1. VIr2Rh (P4/mmm): r2SCAN+rVV10 (remark: doubtful: it includes the strain energy of another functional's geometry) enthalpy of mixing ΔH_mix from the Pm-3m end members VIr3 and VRh3 -8.797 meV atom⁻¹